Simulation summary

LiFe2OF5 in Pc | r²SCAN | magnetic moment: 0.0 μB per atom
CoNi₂O₆Te in R3 | GGA-PBEsol | magnetic moment: 0.3 μB per atom
BaMnS₃ in P6₃/mmc | DFT-LDA | magnetic moment: 0.6 μB per atom
AgCrO₂ in C2/m, lattice parameters set to NaCrO₂ values | RPBE | magnetic moment: 0.0 μB per atom
CeF₆Tl₃ in Fm3̄m | GGA-PBEsol | magnetic moment: 0.1 μB per atom
AuLa₂Mn₃Si₄ in P4̄m2 | r²SCAN | magnetic moment: 1.1 μB per atom
LaMn4In8 in I4/mmm | GGA-PBE | magnetic moment: 0.8 μB per atom
BaO₆PbRu₂ in Imm2 | DFT-LDA | magnetic moment: 0.3 μB per atom
CoCu in P6̄m2 | GGA-PBE (remark: doubtful) | magnetic moment: 0.8 μB per atom
IrNa₄O₆Ru in C2 | WC | magnetic moment: 0.2 μB per atom
LiMnO2 in Fddd, -1.5% biaxial strain in the (001) plane | RPBE | magnetic moment: 0.0 μB per atom
PtTe₄V in P2/m, ε_biax = -2.4% in the (001) plane | GGA-PBEsol | magnetic moment: 0.3 μB per atom